First-principles data

r2SCAN run on Sr2HfSnO6 (P21/c) finished: mean Bader basin volume (Sr) = 16.2 Å³, mean Bader basin volume (Hf) = 9.7 Å³, mean Bader basin volume (Sn) = 9.6 Å³, mean Bader basin volume (O) = 13.8 Å³
r2SCAN run on MnCu3S4 (#215) finished: net moment = 0.00 μB per atom
r2SCAN run on SnLa2CaO6 (#146) finished: elastic constant (C11) = 238 GPa, elastic constant (C12) = 116 GPa, elastic constant (C13) = 71.5 GPa, elastic constant (C33) = 92.5 GPa, elastic constant (C44) = 60.3 GPa, elastic constant (C14) = -3.7 GPa
r2SCAN run on Pd3Se4 (#12) finished: bulk modulus = 81 GPa
r2SCAN+U run on Ti2MnSbO8 (#65) finished: energy above hull = 7 meV/atom, density = 5.11 g/cm³, formation energy with spin-orbit coupling = -2.555 eV/atom
r2SCAN+U+rVV10 shifted to the HSE06 gap run on SnCrTlBr6 (#149) finished: refractive index at 589 nm (across c) = 2.34, refractive index at 589 nm (along c) = 2.32
r2SCAN+U+rVV10 run on TlCoSbCl6 (P312) finished: band centre from the valence band top (filled shells, Sb 5s) = -7.22 eV, electrons per atom (filled shells, Sb 5p) = 1.9, electrons per atom (filled shells, Cl 3p) = 5.5, band centre from the valence band top (filled shells, Cl 3p) = -2.67 eV
r2SCAN+U run on Cs3TiF6 (Immm) finished: energy of formation = -3.32 eV per atom
r2SCAN run on LuMnPO (Pmc21) finished: largest spin moment within a sphere = 3.86 μB, best other order less best altermagnet = -31 meV per magnetic atom
r2SCAN+U run on Al3CrO6 (Pc) finished: electrons per atom (filled shells, Al 3p) = 0.7, band centre from the valence band top (filled shells, Al 3p) = -4.82 eV, electrons per atom (filled shells, Cr 3d) = 4.1, band centre from the valence band top (filled shells, Cr 3d) = -1.99 eV, electrons per atom (filled shells, O 2p) = 5.1, band centre from the valence band top (filled shells, O 2p) = -3.61 eV
r2SCAN run on Mg5Bi (Cmmm) finished: states at the Fermi level per eV per atom of its element (Bi 6s) = 0.022, states at the Fermi level per eV per atom of its element (Bi 6p) = 0.32
r2SCAN+rVV10 run on BiEu2BaNa3Sb2 (#38) finished: energy above hull = 8 meV/atom, cohesive energy = 3.03 eV/atom, density = 5.54 g/cm³, formation energy with spin-orbit coupling = -0.961 eV/atom
r2SCAN run on CoPt7 (Fm-3m) finished: nearest neighbours (Co–Pt) = 2.77 Å, nearest neighbours (Pt–Pt) = 2.77 Å
r2SCAN run on L12 AuCu3 finished: interband ε2 (3 eV) = 7.2, interband ε2 (5 eV) = 5.1
r2SCAN run on Mg2BaH6 (#123) finished: electron mass (in the ab plane) = 0.38 m_e, electron mass (along c) = 0.49 m_e
r2SCAN run on RhFe7N2 (#225) finished: mean Bader basin volume (Fe) = 10.9 Å³, mean Bader basin volume (Rh) = 17.8 Å³, mean Bader basin volume (N) = 8.4 Å³
r2SCAN+U run on PdMnSr2O6 (#148) finished: magnetisation = 0.30 T
r2SCAN run on Ga2RuLa2 (#12) finished: field gradient Vzz (Ru) = 3.50 ×10²¹ V/m², field gradient's asymmetry (Ru) = 0.19, quadrupole coupling size (Ru) = 38.9 MHz, highest NQR line (Ru) = 11.6 MHz
r2SCAN run on Zn8LaCa3 (#160) finished: unscreened plasma energy of free electrons = 4.17 eV, least unscreened plasma energy over polarisations = 3.86 eV, lowest plasmon = 11.63 eV, plasmonic quality −ε1/ε2 at 633 nm = 1.3, sunlight absorbed by an opaque piece = 27 %, daylight through a 10 nm film = 31 %
r2SCAN shifted to the HSE06 gap run on HfAg2KF8 (#2) finished: calculated onset above band gap = 0.01 eV, onset of direct absorption at 10 per μm = 1.27 eV, direct absorption at 589 nm = 3.5 per μm, efficiency of an ideal solar cell 0.5 μm thick by direct absorption = 21.6 %
r2SCAN run on Eu4Ir (I41/amd) finished: sizes of spin moments (with spin-orbit coupling, Eu) = 6.78 μB, sizes of spin moments (with spin-orbit coupling, Ir) = 0.27 μB, net spin moment (with spin-orbit coupling) = 29.14 μB per formula unit
r2SCAN run on IrMn3 (#194) finished: states at Fermi level with spin-orbit coupling = 0.53 per eV per atom, cohesive energy with spin-orbit coupling = 4.35 eV/atom
r2SCAN+rVV10 run on Li2TlNp3Se6 (C2/m) finished: net moment = 0.00 μB per atom
r2SCAN run on CuLaSrTlO5 (#99) finished: electron density of states mass = 2.9 m_e, effective density of conduction states at 300 K = 1.2e+20 per cm³, distance to the next conduction band of its spin = 0.33 eV, hole mass = 0.57 m_e, hole density of states mass = 2.5 m_e, effective density of valence states at 300 K = 9.8e+19 per cm³